Crystal, Symmetry, System, Method, Remark, Result
"Ga-site-doped GaN (P63mc, [Ge]/([Ge]+[Ga]) = 6.25%, N_Ge = 2.7×10²¹ cm⁻³)", -, "periodic array of neutral dopants, at the undoped r2SCAN lattice, no spin-orbit coupling", HSE06 on r2SCAN geometries, this method missed its lab check, cc component of the optical mass tensor for undoped host bands rigidly filled to the same electron density 0.567 m_0; Drude effective mass transverse to the c axis of the dopant-free host with the same number of electrons in rigid bands 0.639 m_0
YCoIn5, P4/mmm, r2SCAN structure, LAK, -, Fermi velocity averaged over the Fermi surface 7.29 ×10⁵ m/s
gas-phase ligand exchange MoH2Cp2 + AlCl3 → MoH2CpCl + AlCpCl2, -, -, PW6B95-D3(BJ)//ωB97X-D3(BJ), not checked against measurements, singlet TS enthalpy at 298 K with respect to the isolated reactants (step 1 of 2) 39.8 kJ mol⁻¹
water-solvated [Ga(C2O4)(OH)(H2O)3] complex, -, "octahedral, singlet, ligand bound by 2 carboxyl O; ligand, in any protonation state: oxalate", ωB97M-V/SMD//B3LYP-D4 with no outer waters, -, Ga charge in Knizia's intrinsic atomic orbital scheme 1.33 e; intrinsic atomic orbital charge on the oxalate ligand -1.40 e; ⟨q_IAO⟩ of the H₂O ligands 0.21 e; IAO partial charge of the OH ligand -0.56 e; highest IAO charge on any H atom 0.445 e